Simulation summary

Task: estimate the r2SCAN result for a substitutional nitrogen impurity (N_O) in an amorphous oxide of In and Zn in the atomic ratio 1:2 (O site originally coordinated by two Zn at 1.95 and 1.98 Å and two In at 2.17 and 2.28 Å) (remark: a learned potential made the glass; not checked against measurements, and a related check on crystals missed; one site in one model; in a larger cell the conduction band may take its electrons).
Answer: transition level above valence band (+1/-1) 0.72 eV

Task: estimate the r²SCAN + T-matrix and Boltzmann transport result for hafnium on the silicon site in 4H-carborundum (4H structure, k site of the Si sublattice, charge state 0, n$_{def}$ = 1e20 cm⁻³, T = 300 K, BTE-RTA) (remark: this method missed its lab check).
Answer: phonon frequency (below which 50% of the heat is carried) 6.0 THz and phonon mean free path (below which 50% of the heat is carried) 87 nm

Task: estimate the r²SCAN+rVV10 result for the reaction S (adatom) + Ge (top layer) → S (top layer) + Ge (adatom) (incorporation of an adatom) on clean Si(001)-2×1, with its top layer of Ge (computational cell spanning 2.36 nm^2).
Answer: Hirshfeld charge of the S atom (as an adatom) -0.16 e and Hirshfeld charge of the S atom (in the top layer) -0.07 e

Task: estimate the RPBE + transition-state theory with r²SCAN vibrations result for Rh2Si (Pnma) (stoichiometric crystal) (remark: the same calculation in r2SCAN missed its lab check on diffusion in compounds; a lower path may exist).
Answer: Arrhenius activation energy at 300 °C of the net-transport (not tracer) diffusivity of Rh (along b) 2.17 eV, log10 of the net-transport (not tracer) diffusivity of Rh in cm²/s at 100 °C (along b) -30.8, log10 of the net-transport (not tracer) diffusivity of Rh in cm²/s at 300 °C (along b) -20.6 and log10 of the net-transport (not tracer) diffusivity of Rh in cm²/s at 400 °C (along b) -17.7

Q: What does HSE06 on r²SCAN+rVV10 geometries give for the 180° domain wall on (110) in polar orthorhombic (Pca21) ZrO$_{2}$ (with the tetragonal pattern reversed and the polar layers in register) (remark: not checked against measurements)?
A: The wall energy is 199.7 mJ/m² and the barrier for the whole wall to move one step (with oxygen staying in its cation tetrahedron) is 483.7 mJ/m².

Q: What does r2SCAN give for one impact of a neutral 14.3 eV Xe atom on uncovered Pt(111) substrate (angle to normal: 45°, impact parameters: 1.61 Å and 0.84 Å (two top-layer Pt atoms), slab temperature: 0 K, time: at max. force on projectile) (remark: not checked against measurements; one trajectory, not a mean)?
A: The potential energy (relative to the slab at rest and the projectile far away) is 3.88 eV.

Task: estimate the HSE06 on r²SCAN geometries result for an O atom (bonded to 2 In and 1 Ga; 3.63 Å from the defect) at an O vacancy holding two H (charge 0; as two H on metals; the missing O was bonded to 4 In; nearest metals In at 2.2 Å, In at 2.2 Å, In at 2.2 Å, In at 2.3 Å and In at 3.7 Å) in amorphous In-Ga-Zn oxide (In:Ga:Zn = 4:1:1) (remark: such values missed their lab check; a learned potential made the glass; includes a lasting rearrangement of the glass).
Answer: quadrupole coupling C_Q of ¹⁷O 5.43 MHz

Q: What does BEEF-vdW on rev-vdW-DF2 geometries give for an ordered monolayer of the phosphonic acid C6H7O3P (R-PO(OH)2 → RPO3H* + ½ H2, R = phenyl) on Mo(110) (clean surface) (4.77 molecules/nm², 2 per cell) (remark: this kind of calculation missed its lab check; such changes were mostly too negative)?
A: The change in work function on coating is -2.58 eV.

Task: estimate the r2SCAN result for Ag_i in amorphous Na$_{2}$Si$_{2}$O$_{5}$ (averaged over cells with only the lowest-energy site of each counted) (remark: not checked against measurements; a learned potential made the glass; inside a band).
Answer: transition level above valence band (+2/+1) -0.28 eV

Task: estimate the HSE06 result for germanium on the zinc site in ZnTe (zinc telluride) (F$\bar{4}$3m, No. 216) (remark: spin-orbit coupling matters here, and is left out).
Answer: transition level above valence band (+2/+1) 0.52 eV, transition level below conduction band (+2/+1) 1.81 eV, transition level above valence band (+1/0) 0.87 eV and transition level below conduction band (+1/0) 1.46 eV

Task: estimate the r2SCAN result for the polar o-phase of HfO$_{2}$ (Pca2₁) (stress-free, single domain, axis 1 the long one and 3 along the polarization as counted from fluorite) (remark: not checked against measurements).
Answer: elastic constant C11 391 GPa, elastic constant C22 418 GPa, elastic constant C33 411 GPa, elastic constant C23 134 GPa, elastic constant C13 112 GPa and elastic constant C12 149 GPa

Task: estimate the r²SCAN on r²SCAN+rVV10 geometries result for a C atom (in C2H6Al; bonded to 3 H and Al, and to Si of the surface) of reacted AlMe3 (split into C2H6Al (on Ge and Si) and CH3 (on Si)) on clean Si$_{0.5}$Ge$_{0.5}$(100)-p(2×2) with buckled dimers (adsorbed at a surface density of 0.82 × 10¹⁴ per cm²) (remark: one random arrangement of the alloy; other products may be lower).
Answer: Bader charge of C (ground state) -0.85 e, Bader charge of C (with the core hole, counting its charge) -1.49 e and adsorbate's gain of Bader electrons with the core hole (which overstates the charge transfer) 0.36

Task: estimate the HSE06-D3(BJ)//r²SCAN+rVV10 with a CCSD(T) cluster correction result for the etch step (*O)3SiCl + HF(g) + H2O(g) → (*O)2SiClF + *OH + H2O(g) (HF breaking the Si-O back bond, with H2O as the proton's relay) on α-cristobalite SiO$_{2}$(101) surface with 4.9 single silanols/nm² (lateral cell size: 1.63 nm²) (remark: not checked against measurements; a better way to the gas may need less).
Answer: desorption energy of the gaseous product 0.42 eV

Task: estimate the PBEsol result for polar orthorhombic (Pca21) HfO2 with Yb on 18.8% of the cation sites and compensating vacancies on 4.69% of the O sites (stress-free, one quasi-random Hf26Yb6O61 cell) (remark: not checked against measurements; the polar phase is strongly distorted; a more distorted form of the stress-free polar phase is lower).
Answer: lattice constant a 5.195 Å, lattice constant b 5.071 Å and lattice constant c 5.118 Å

Q: What does r²SCAN+rVV10 give for pseudomorphic osmium on gold (110)?
A: The biaxial misfit strain (positive if stretched) (against fcc (110) at the same volume per atom) is 7.4 %.

Task: estimate the r²SCAN+rVV10 result for the reaction Ru(EtCp)(NC4H4) → C11H12NRu* + H* (by C-H scission; Ru(EtCp)(NC4H4) = (ethylcyclopentadienyl)(pyrrolyl)ruthenium) on bare (0001) face of ruthenium (1.01 nm² periodic slab model) (remark: this method missed its lab check on barriers; crowded by its periodic images; the adsorbed molecule has a nearly broken bond).
Answer: activation barrier (from the adsorbed state) 0.90 eV

Q: What does PW6B95-D3(BJ)//ωB97X-D3(BJ) give for the gas-phase oxidative-addition pathway from IrCl3 + NH3 to IrH(NH2)Cl3 (remark: the same calculation in ωB97M-V missed its lab check on activation energies; strong spin-orbit coupling is left out)?
A: The activation enthalpy at 298 K (from separated reactants, triplet path) is -8.6 kJ/mol.

Task: estimate the LAK on r²SCAN geometries result for a Zn atom (bonded to 4 O; 2.38 Å from the defect) at interstitial H (charge +1; as a hydroxyl; nearest metals Ga at 2.4 Å, Zn at 2.4 Å, Ga at 2.6 Å, In at 2.9 Å and Ga at 3.1 Å) in amorphous InGaZnO_x (In/Ga/Zn molar ratio 1/3/6) (remark: such values missed their lab check; a learned potential made the glass).
Answer: quadrupole coupling C_Q of ⁶⁷Zn -22.6 MHz

Q: What does r²SCAN + T-matrix and Boltzmann transport give for yttrium on the aluminum site in w-aluminium nitride (with 1 × 10²⁰ cm⁻³ of charge-neutral defects) (remark: this method missed its lab check)?
A: The mean phonon-defect scattering rate (2 THz) is 2.4 ns⁻¹, the mean phonon-defect scattering rate (3 THz) is 44 ns⁻¹, the mean phonon-defect scattering rate (4 THz) is 490 ns⁻¹, the mean phonon-defect scattering rate (6 THz) is 110 ns⁻¹, the mean phonon-defect scattering rate (8 THz) is 93 ns⁻¹ and the mean phonon-defect scattering rate (12 THz) is 71 ns⁻¹.

Q: What does optB88-vdW//rev-vdW-DF2 give for splitting of CCCCC* into co-products CCC* and C2* on the (111) face of rhodium (remark: the same calculation in rev-vdW-DF2 missed its lab check)?
A: The activation barrier from the adsorbed reactant is 1.57 eV.

Q: What does r²SCAN with half a core hole give for an O atom (neighbours Ga at 1.90 Å (which has 4 O), Ga at 1.91 Å (4 O), Ga at 1.96 Å (5 O); 2.48 Å from the defect) at an O vacancy (charge +2; the missing O was bonded to 3 Ga; nearest metals Ga at 2.3 Å, Ga at 2.4 Å, Ga at 2.7 Å, Ga at 3.0 Å and Ga at 3.3 Å) in amorphous Ga2O3 (remark: such values missed their lab check; a learned potential made the glass)?
A: The shift of the onset of the O K-edge absorption (relative to the same atom without the defect) is -0.14 eV and the shift of the centroid of the O K-edge absorption (relative to the same atom without the defect) is -0.39 eV.

Q: What does transition-state theory on RPBE with rev-vdW-DF2's prefactor give for a single Au adatom on bare TiN(111), ending in Ti (remark: the same calculation in r2SCAN+rVV10 missed its lab check on barriers; the program warned about an electronic state; the slab's magnetism may be an artefact)?
A: The rate per path of hopping in the easiest direction (25 °C) is 1.4e+10 s⁻¹ and the rate per path of hopping in the easiest direction (100 °C) is 3.4e+10 s⁻¹.

Task: estimate the PBE0-D3(BJ)//ωB97X-D3(BJ) result for the gas-phase ligand exchange SiH3N(CH3)2 + AlH3 → SiH4 + AlH2(N(CH3)2) (remark: not checked against measurements; the saddle lies below the separated products).
Answer: activation enthalpy at 298 K (from separated reactants, singlet path) -56.0 kJ/mol

Task: estimate the r2SCAN result for CaMgPd (Pnma, No. 62) (r2SCAN cell and atomic positions, with c > a > b).
Answer: ballistic conductance per area (across the (001) plane) 0.416 ×10¹⁵ S/m², ballistic conductance per area (across the (100) plane) 0.436 ×10¹⁵ S/m², ballistic conductance per area (across the (010) plane) 0.457 ×10¹⁵ S/m², ballistic conductance per area (across the (110) plane) 0.490 ×10¹⁵ S/m², ballistic conductance per area (across the (101) plane) 0.426 ×10¹⁵ S/m² and ballistic conductance per area (across the (011) plane) 0.469 ×10¹⁵ S/m²